Computed values

titanium molybdenum tungsten telluride TiMo2WTe8 in No. 25, biaxially strained by +1.5% in the (010) plane; rev-vdW-DF2; maximum first-shell W–neighbour separation r_max 2.748 angstrom; ε_⊥ (normal to the (010) plane) -1.226 %
tungsten molybdenum silicide W2MoSi6 in No. 21, biaxially strained by +2% in the (001) plane; DFT-PBE; maximum first-shell W–neighbour separation r_max 2.740 angstrom; ε_⊥ (normal to the (001) plane) -1.248 %
wolframite-type MgWO4 in No. 13, biaxially strained by -0.8% in the (100) plane; DFT-PBEsol; maximum first-shell W–neighbour separation r_max 2.118 angstrom; ε_⊥ (normal to the (100) plane) 0.754 %
ordered W0.25Mo0.75Te2 in No. 6, biaxially strained by -1% in the (001) plane; PBE+D3(BJ); maximum first-shell W–neighbour separation r_max 2.837 angstrom; ε_⊥ (normal to the (001) plane) 1.226 %
WGeSi in No. 8, +0.8% uniaxial strain parallel to [001]; DFT-PBEsol; maximum first-shell W–neighbour separation r_max 2.732 angstrom; average transverse strain -0.147 %
W3MoSe6Te2 in No. 25, -2% uniaxial strain parallel to [001]; PBE+D3(BJ); maximum first-shell W–neighbour separation r_max 2.705 angstrom; average transverse strain 0.369 %
ordered W0.5Mo0.5 in No. 65, biaxially strained by +1% in the (010) plane; DFT-PBE; maximum first-shell W–neighbour separation r_max 2.776 angstrom; ε_⊥ (normal to the (010) plane) -0.894 %
niobium tungsten selenide NbW3Se8 in No. 44, -3% uniaxial strain parallel to [001]; PBE+D3(BJ); maximum first-shell W–neighbour separation r_max 2.546 angstrom; average transverse strain 0.543 %
tungsten hafnium oxide WHfO4 in No. 65, biaxially strained by +1.2% in the (001) plane; DFT-PBE; maximum first-shell W–neighbour separation r_max 2.075 angstrom; ε_⊥ (normal to the (001) plane) -1.346 %
tantalum tungsten silicide TaW3Si8 in No. 47; DFT-PBE; maximum first-shell W–neighbour separation r_max 2.661 angstrom
WMoP2I2 in No. 26, +2% uniaxial strain parallel to [001]; r2SCAN+D3(BJ); maximum first-shell W–neighbour separation r_max 3.060 angstrom; average transverse strain -0.578 %
TaW5N6 in Pm, -0.8% biaxial strain in the (001) plane; DFT (r2SCAN); maximum first-shell W–neighbour separation r_max 2.247 angstrom; ε_⊥ (normal to the (001) plane) 0.773 %
ordered WGe0.5Si1.5 in No. 38, biaxially strained by +3% in the (100) plane; DFT-PBEsol; maximum first-shell W–neighbour separation r_max 2.812 angstrom; ε_⊥ (normal to the (100) plane) -1.048 %
WMoC2O2 in No. 8, +1% uniaxial strain parallel to [010]; PBE+D3(BJ); maximum first-shell W–neighbour separation r_max 2.130 angstrom; average transverse strain -0.086 %
ordered W0.25Mo0.75S2 in No. 25, biaxially strained by +1.5% in the (010) plane; r2SCAN+D3(BJ); maximum first-shell W–neighbour separation r_max 2.414 angstrom; ε_⊥ (normal to the (010) plane) -0.556 %
titanium tungsten silicide TiWSi4 in No. 38, biaxially strained by -3.6% in the (001) plane; DFT (r2SCAN); maximum first-shell W–neighbour separation r_max 2.799 angstrom; ε_⊥ (normal to the (001) plane) 5.882 %
chromium tungsten molybdenum nitride Cr2WMoN4 in No. 8, biaxially strained by -1.2% in the (100) plane; DFT-PBE; maximum first-shell W–neighbour separation r_max 2.138 angstrom; ε_⊥ (normal to the (100) plane) 0.700 %
TaWN2 in Pmm2, -1.5% biaxial strain in the (100) plane; DFT-PBE; maximum first-shell W–neighbour separation r_max 2.205 angstrom; ε_⊥ (normal to the (100) plane) 0.763 %
tin tungsten oxide SnWO5 in No. 31, +0.8% uniaxial strain parallel to [001]; DFT-PBE; maximum first-shell W–neighbour separation r_max 2.100 angstrom; average transverse strain -0.214 %
NbWN2Cl2 in No. 8, biaxially strained by -2.4% in the (100) plane; PBE+D3(BJ); maximum first-shell W–neighbour separation r_max 1.992 angstrom; ε_⊥ (normal to the (100) plane) -0.187 %
W-Re compound WRe in No. 65, biaxially strained by -2% in the (100) plane; DFT-PBEsol; maximum first-shell W–neighbour separation r_max 2.696 angstrom; ε_⊥ (normal to the (100) plane) 2.415 %
titanium vanadium tungsten nitride TiV2W3N6 in No. 44, -1.5% uniaxial strain parallel to [001]; DFT (r2SCAN); maximum first-shell W–neighbour separation r_max 2.142 angstrom; average transverse strain 0.303 %
niobium tungsten molybdenum selenide NbW2MoSe8 in No. 25, -2.4% uniaxial strain parallel to [001]; PBE+D3(BJ); maximum first-shell W–neighbour separation r_max 2.544 angstrom; average transverse strain 0.457 %
wolframite-type NiWO4, +1.5% uniaxial strain parallel to [001]; DFT-PBEsol; maximum first-shell W–neighbour separation r_max 2.099 angstrom; average transverse strain -0.472 %
W3MoSe8 in Pmm2, -1.5% uniaxial strain along [010]; PBE+D3(BJ); maximum first-shell W–neighbour separation r_max 2.535 angstrom; average transverse strain 0.097 %
wolframite-type MnWO4, biaxially strained by +1.5% in the (100) plane; DFT-PBEsol; maximum first-shell W–neighbour separation r_max 2.134 angstrom; ε_⊥ (normal to the (100) plane) -1.526 %
tungsten aluminum nitride W2AlN3 in No. 71, pressure: 12 GPa; DFT-PBEsol; maximum first-shell W–neighbour separation r_max 2.236 angstrom; relative change in volume ΔV/V_0 -3.166 %
wurtzite-derived Zn3WN4, biaxially strained by -2.4% in the (100) plane; DFT-PBEsol; maximum first-shell W–neighbour separation r_max 1.883 angstrom; ε_⊥ (normal to the (100) plane) 2.382 %
titanium tantalum tungsten silicide TiTaWSi6 in No. 3, +1.5% uniaxial strain parallel to [001]; DFT (r2SCAN); maximum first-shell W–neighbour separation r_max 2.795 angstrom; average transverse strain -0.201 %
titanium tungsten oxide TiWO5 in No. 26; DFT-PBEsol; maximum first-shell W–neighbour separation r_max 1.880 angstrom
W-Mo compound W5Mo2 in No. 69, +2.4% uniaxial strain parallel to [010]; DFT (r2SCAN); maximum first-shell W–neighbour separation r_max 2.780 angstrom; average transverse strain -0.661 %
ordered WSe1.25Te0.75 in No. 8, biaxially strained by +2.4% in the (100) plane; PBE+D3(BJ); maximum first-shell W–neighbour separation r_max 2.739 angstrom; ε_⊥ (normal to the (100) plane) -0.987 %